We ran PBE0-1/3+SOC on KIO3 (Pmn21) and found that its calculated smallest direct gap is 5.123 eV. In experiments on KIO3 (P1), the optical gap is 4.02 eV (single crystal, 298 K, optical absorption edge). We ran DFT (r2SCAN) on Na<sub>2</sub>HgSiS<sub>4</sub> (I-42m) and found that its mean electron effective mass is 0.26 m_e. When MnSc<sub>2</sub>O (R3m) is calculated with r²SCAN+rVV10, the density of states within about 0.2 eV of the Fermi level is 0.558 states/eV per atom, the mean Fermi velocity is 2.927 10⁵ m/s, the spin polarisation near the Fermi level is -19.66 % and the largest spin moment on one atom is 3.740 μB. We ran PET-OMAD-S (machine-learned potential) on Ta3Au (P4/mmm) and found that its elastic constant C44 is 81.64 GPa, its Poisson's ratio (Hill average) is 0.369, its longitudinal speed of sound in a polycrystal is 3.911 km/s, its transverse speed of sound in a polycrystal is 1.780 km/s and its elastic Debye temperature is 230.6 K.